First-principles data

In the lab, Al2O3 (amorphous) shows an electron affinity of 3 eV.
Q: What does r2SCAN+D3(BJ)-ATM give for the (100) surface plane of θ-Al$_2$O$_3$ (t$_{film}$ = 5.8 Å)?
A: The conduction band minimum below the vacuum level is 2.12 eV.